Relaxed structures from a DFT study of a free-standing 1.28 nm thick (0001) film of WC (P-6m2); 9 atomic layers, both faces W-terminated, with 6.8 H atoms/nm² adsorbed in an ordered layer on the top face

They can include metastable forms, forms that only their symmetry keeps from distorting, and reference structures, such as a clean host or a free molecule. Many lattices were held, and may come from another functional.

A film (8 C, 1 H and 10 W atoms), relaxed in PBEsol:
19
Lattice="4.3746 2.5257 0 -1.4582 2.5256 0 0 0 26.4" pbc="T T F"
W 1.451 2.528 7.559
W 4.367 2.528 7.558
C 1.451 0.845 8.906
C 2.909 3.37 8.906
W 1.451 2.529 10.335
W 4.367 2.528 10.335
C 1.451 0.845 11.748
C 2.909 3.37 11.748
W 1.453 2.529 13.16
W 4.369 2.529 13.16
C 1.454 0.846 14.582
C 2.91 3.371 14.581
W 1.457 2.532 15.984
W 4.37 2.53 15.987
C 1.449 0.844 17.402
C 2.919 3.376 17.431
W 0.032 0.025 18.762
W 1.43 2.516 18.773
H 2.914 1.689 19.745

A film (8 C, 1 H and 10 W atoms), relaxed in r2SCAN:
19
Lattice="4.3746 2.5257 0 -1.4582 2.5256 0 0 0 26.4" pbc="T T F"
W 1.452 2.529 7.523
W 4.368 2.529 7.523
C 1.452 0.845 8.88
C 2.91 3.371 8.88
W 1.452 2.529 10.318
W 4.369 2.529 10.318
C 1.453 0.846 11.739
C 2.911 3.371 11.74
W 1.453 2.529 13.158
W 4.369 2.529 13.158
C 1.454 0.846 14.59
C 2.91 3.371 14.59
W 1.456 2.531 15.997
W 4.369 2.529 15.999
C 1.448 0.843 17.427
C 2.917 3.375 17.455
W 0.034 0.026 18.793
W 1.422 2.511 18.805
H 2.916 1.69 19.768

A film (8 C, 1 H and 10 W atoms), relaxed in PBEsol:
19
Lattice="4.3746 2.5257 0 -1.4582 2.5256 0 0 0 26.4" pbc="T T F"
W 1.452 2.529 7.554
W 4.368 2.528 7.555
C 1.452 0.845 8.902
C 2.91 3.371 8.902
W 1.452 2.529 10.331
W 4.368 2.529 10.331
C 1.452 0.845 11.744
C 2.91 3.371 11.744
W 1.453 2.529 13.155
W 4.369 2.53 13.155
C 1.454 0.846 14.58
C 2.911 3.371 14.577
W 1.456 2.531 15.983
W 4.37 2.53 15.979
C 1.45 0.844 17.414
C 2.918 3.375 17.414
W 1.474 2.541 18.765
W 4.351 2.519 18.762
H 1.462 0.851 19.817

A film (8 C, 1 H and 10 W atoms), relaxed in r2SCAN:
19
Lattice="4.3746 2.5257 0 -1.4582 2.5256 0 0 0 26.4" pbc="T T F"
W 1.452 2.529 7.519
W 4.368 2.529 7.519
C 1.452 0.845 8.876
C 2.91 3.371 8.876
W 1.452 2.529 10.313
W 4.369 2.529 10.313
C 1.453 0.846 11.736
C 2.911 3.371 11.736
W 1.453 2.53 13.152
W 4.37 2.53 13.152
C 1.454 0.846 14.588
C 2.912 3.372 14.586
W 1.454 2.53 15.995
W 4.37 2.53 15.99
C 1.45 0.844 17.438
C 2.917 3.375 17.437
W 1.473 2.541 18.795
W 4.347 2.517 18.793
H 1.463 0.852 19.848
